C54-TiSi$_{2}$(111) surface step SiH$_{2}$Cl$_{2}$(a) → SiHCl$_{2}$(a) + H(a) (Si-terminated, 4.4 CH$_{3}$CH(CH$_{3}$)O/nm² preadsorbed), slab cell with a surface area of 1.36 nm² by rev-vdW-DF2 (remark: this method missed its lab check on clean surfaces' barriers; the surface itself rearranges; the layer rearranges into a higher form than its reference, and a lower one may exist; an adsorbed state may be short-lived; the layer has a lower arrangement that the search missed; counts from the reactant's rearranged layer; the top may be too high, as its layer is in a higher form than the reactant's; the search may have missed a lower arrangement of the layer; getting through the layer probably has a higher barrier) -> reverse activation barrier from the separately adsorbed products 0.70 eV